DFT results

When ordered PbS0.25Se0.25Te0.5 [Fmmm] is calculated with HLE16, the harmonic average of the effective mass of holes over crystal directions is 0.190 mₑ.
When C3H5N9 [P-1] ((001)-plane biaxial strain: +1.5%) is calculated with rVV10 (remark: doubtful), the harmonic average of the effective mass of holes over crystal directions is 5.469 mₑ.
We ran HLE17 on Ca2AlTaO6 [Fm-3m] (constrained to the Sr2AlTaO6 lattice) (remark: doubtful) and found that its harmonic average of the effective mass of holes over crystal directions is 1.356 mₑ.
We ran PBEsol on bismuth tungstate (Bi2WO6) [C2/m] ((100)-plane biaxial strain: -3%) and found that its harmonic average of the effective mass of holes over crystal directions is 1.974 mₑ, its strain energy is 22.04 meV/atom and its mean in-plane stress (negative in compression) is -8.453 GPa.